CoPd5GeSi2 (Amm2) was studied in GGA-PBEsol, where its formation energy from the elements equals -0.60 eV/atom. PdSrF6 (No. 225) was studied in SevenNet-0 (machine-learned potential), where its formation energy from the elements equals -2.23 eV/atom.